Calculated properties

Compound & Symmetry & System & Functional & Remark & Result \\
\hline
Sr2Cu3AgTe4 & C222 & - & PET-OMat-S (machine-learned potential) & - & maximum zone-centre phonon frequency ω$_{max}$ of the modelled cell 142.9 cm-1 \\
MgZnGeO$_4$ & Imma, No. 74 & - & r²SCAN+D3(BJ)-ATM & - & maximum zone-centre phonon frequency ω$_{max}$ of the modelled cell 769.8 cm-1; ΔH$_{mix}$ relative to Mg$_2$GeO$_4$ (Fd$\bar{3}$m) and Zn$_2$GeO$_4$ (Fd$\bar{3}$m) -3.243 meV/atom \\
Ba$_2$PbSrO$_4$ & Cmmm, No. 65 & - & HSE06 hybrid DFT & - & maximum zone-centre phonon frequency ω$_{max}$ of the modelled cell 433.0 cm-1 \\
Se$_5$S$_3$ & P1, No. 1 & - & HSE06+D3 & - & maximum zone-centre phonon frequency ω$_{max}$ of the modelled cell 420.3 cm-1; ΔH$_{mix}$ from the C2221 end members S and Se 30.70 meV/atom \\
ordered Sn$_{1.5}$Ge$_{0.5}$O$_3$ & R3, No. 146 & - & r²SCAN+rVV10 & - & maximum zone-centre phonon frequency ω$_{max}$ of the modelled cell 647.1 cm-1; ΔH$_{mix}$ relative to Sn$_2$O$_3$ (R$\bar{3}$) and Ge$_2$O$_3$ (R$\bar{3}$) 43.61 meV/atom \\
K3RbF8 & Immm & - & DFT (PBEsol) & - & maximum zone-centre phonon frequency ω$_{max}$ of the modelled cell 428.2 cm-1 \\
cubic BaSnO$_3$ & Pm$\bar{3}$m, No. 221 & - & DFT (PBEsol) & - & maximum zone-centre phonon frequency ω$_{max}$ of the modelled cell 743.0 cm-1 \\
Cs$_2$PbClI$_4$Br & I4mm, No. 107 & - & HSE06 hybrid DFT & - & maximum zone-centre phonon frequency ω$_{max}$ of the modelled cell 222.5 cm-1 \\
Rb2NiO2 & I4/mmm & - & DFT (PBEsol) & - & maximum zone-centre phonon frequency ω$_{max}$ of the modelled cell 836.2 cm-1; maximum spin magnetic moment on a single atom 1.209 μ_B \\
SrO2 & Pna21 & on the lattice of CaO2 & r2SCAN meta-GGA & - & maximum zone-centre phonon frequency ω$_{max}$ of the modelled cell 1028 cm-1 \\
Ba2HfPtO6 & Fm-3m & - & r2SCAN meta-GGA & - & maximum zone-centre phonon frequency ω$_{max}$ of the modelled cell 787.9 cm-1 \\
ordered In$_{0.5}$Ga$_{0.25}$Al$_{0.25}$As$_{0.75}$P$_{0.25}$ & Cm, No. 8 & - & HSE06 hybrid DFT & - & maximum zone-centre phonon frequency ω$_{max}$ of the modelled cell 355.3 cm-1; ΔH$_{mix}$ relative to In$_2$GaAlAs$_4$ (Cm) and In$_2$GaAlP$_4$ (Cm) 4.896 meV/atom \\
Sr$_2$TeBrCl & P3m1, No. 156 & - & HSE06+D3(BJ) & - & maximum zone-centre phonon frequency ω$_{max}$ of the modelled cell 184.0 cm-1; ΔH$_{mix}$ relative to Sr$_2$TeBr$_2$ (P$\bar{3}$m1) and Sr$_2$TeCl$_2$ (P$\bar{3}$m1) 5.685 meV/atom \\
BaAg2SiS4 & I-42m & - & PET-OMat-S+D3(BJ) (machine-learned potential) & - & maximum zone-centre phonon frequency ω$_{max}$ of the modelled cell 509.4 cm-1 \\
Sr$_2$Pd$_2$FeRuGe$_4$ & C222, No. 21 & - & r2SCAN meta-GGA & doubtful & maximum zone-centre phonon frequency ω$_{max}$ of the modelled cell 240.4 cm-1; maximum spin magnetic moment on a single atom 2.867 μ_B; ΔH$_{mix}$ relative to SrPdRuGe$_2$ (I$\bar{4}$m2) and SrPdFeGe$_2$ (I$\bar{4}$m2) 7.099 meV/atom \\
Cs$_2$KMoF$_6$ & Fm$\bar{3}$m, No. 225 & - & HSEsol & - & maximum zone-centre phonon frequency ω$_{max}$ of the modelled cell 544.1 cm-1; maximum spin magnetic moment on a single atom 1.949 μ_B \\
SrZrN$_2$ & R$\bar{3}$m, No. 166 & - & DFT (PBEsol) & - & maximum zone-centre phonon frequency ω$_{max}$ of the modelled cell 586.8 cm-1 \\
BiSb & R3m, No. 160 & - & DFT (PBEsol) & - & maximum zone-centre phonon frequency ω$_{max}$ of the modelled cell 121.7 cm-1; ΔH$_{mix}$ from the R$\bar{3}$m end members Bi and Sb -3.952 meV/atom \\
tetragonal Y4FeRuNi2 & I4/mmm & - & HSE06 hybrid DFT & doubtful: the cells may be in different spin or electronic states, so their differences needn't come from the stated change & maximum zone-centre phonon frequency ω$_{max}$ of the modelled cell 219.0 cm-1; ΔH$_{mix}$ relative to Y$_2$RuNi (P4/mmm) and Y$_2$FeNi (P4/mmm) 138.0 meV/atom \\
CaSe & P6$_3$/mmc, No. 194 & - & DFT (PBEsol) & - & maximum zone-centre phonon frequency ω$_{max}$ of the modelled cell 238.7 cm-1 \\
Cu$_2$CoCrO$_4$ & C2/m, No. 12 & +2.4% biaxial strain in the (001) plane & r2SCAN meta-GGA & doubtful: the run may have ended in a false, metastable or unconverged electronic or spin state & maximum zone-centre phonon frequency ω$_{max}$ of the modelled cell 723.6 cm-1; maximum spin magnetic moment on a single atom 2.555 μ_B; energy relative to the unstrained structure 86.10 meV/atom; direction-averaged in-plane stress σ$_{ip}$ (positive for tension) -0.352 GPa \\
LaMn$_2$AlGaC & P4mm, No. 99 & - & r2SCAN meta-GGA & - & maximum zone-centre phonon frequency ω$_{max}$ of the modelled cell 491.2 cm-1 \\
Ba3CaH4N4 & I4mm & - & DFT (PBEsol) & - & maximum zone-centre phonon frequency ω$_{max}$ of the modelled cell 3255 cm-1 \\
In$_2$GeS & I$\bar{4}$2d, No. 122 & - & DFT-LDA & - & maximum zone-centre phonon frequency ω$_{max}$ of the modelled cell 251.8 cm-1 \\